Simulation summary

When an H atom (neighbours Ga at 1.59 Å (which has 3 O), Ga at 1.93 Å (5 O); nearest O at 2.46 and 2.58 Å) at an O vacancy holding one H (charge -1; as H on metal; the missing O was bonded to 1 In and 3 Ga; nearest metals Ga at 1.8 Å, Ga at 2.0 Å, In at 2.5 Å, Ga at 2.5 Å and Ga at 3.1 Å) in amorphous 1:4:1 indium-gallium-zinc oxide is calculated with r2SCAN meta-GGA (remark: such values missed their lab check, which had only other elements; a learned potential made the glass; metals trap two of the electrons, and in HSE06 such forms are almost never as stable as charge +1), the quadrupolar coupling C_Q(²H) is 0.086 MHz and the EFG asymmetry parameter η is 0.12.